crystal & symmetry & method & orbital magnetic moment of cobalt with spins along c [μ_B] & Co orbital moment for magnetization along [1 −1 0] [μ_B] \\
\hline
tetragonal Co1 La1 Si1 & P4/nmm, no. 129 & r2SCAN with spin–orbit coupling & 0.038 & 0.039 \\